ZrB$_2$ (P6/mmm), migration of the Rh interstitial; RPBE on r²SCAN geometries (remark: not checked against measurements; may not be converged with the cell's size); solution energy at the highest saddle point, relative to bulk Rh 10.14 eV
MoSi$_2$ (I4/mmm), migration of the Fe interstitial; optB86b-vdW on r²SCAN geometries (remark: not checked against measurements; may not be converged with the cell's size); solution energy at the highest saddle point, relative to bulk Fe 5.70 eV
Ta (Im-3m), migration of the Cr interstitial; r2SCAN (remark: not checked against measurements); solution energy at the highest saddle point, relative to bulk Cr 4.09 eV